Simulation summary

(11-20)-oriented V4InC2Sb surface (P-6m2, hexagonal), 6.1 Å thick film
functional: r2SCAN
surface energy per unit area: 1.97 J/m^2

(0 0 1)-oriented CoAl12 surface (Im-3, cubic), 7.4 Å thick film
functional: MACE-MPA-0 (machine-learned potential)
surface energy per unit area: 0.96 J/m^2

NbAu4 (I4/m), (100) surface, 9.6 Å film
functional: WC
remark: doubtful: it includes the strain energy of another functional's geometry
surface energy per unit area: 2.05 J/m^2

(11-20)-oriented LaIrGe surface (P6_3/mmc, hexagonal), 6.4 Å thick film
functional: PBEsol
surface energy per unit area: 1.48 J/m^2

(0001)-oriented Pd2Sn3 surface (P6_3/mmc, hexagonal), 13.0 Å thick film
functional: PET-OMat-S (machine-learned potential)
surface energy per unit area: 0.62 J/m^2

(1 0 0)-oriented MoFeRhNi surface (I-4m2, tetragonal), 9.1 Å thick film
functional: PET-OMat-S (machine-learned potential)
surface energy per unit area: 2.66 J/m^2

(1 1 0)-oriented Sc3Rh2Ag surface (P4/mmm, tetragonal), 6.8 Å thick film
functional: r²SCAN+D3(BJ)-ATM
surface energy per unit area: 1.66 J/m^2

(1 0 0)-oriented K2NiF4-type Ba2SnO4 surface, 6.2 Å thick film
functional: PET-OMat-S (machine-learned potential)
surface energy per unit area: 0.85 J/m^2

(1 1 0)-oriented RaSrCdSb2 surface (Cmc2_1, orthorhombic), 9.4 Å thick film
functional: HSE06
surface energy per unit area: 0.66 J/m^2

(0 1 0)-oriented Mo2AsS2 surface (P2_1/m, monoclinic), 9.5 Å thick film
functional: HSE06
remark: doubtful: it includes the strain energy of another functional's geometry
surface energy per unit area: 1.23 J/m^2

(1 0 0)-oriented NbRhAs2 surface (Pnma, orthorhombic), 8.5 Å thick film
functional: r²SCAN+SOC
surface energy per unit area: 1.67 J/m^2

(1 0 0)-oriented Pt5Ag surface (Cmmm, orthorhombic), 7.9 Å thick film
functional: PET-OMAD-S (machine-learned potential)
surface energy per unit area: 1.88 J/m^2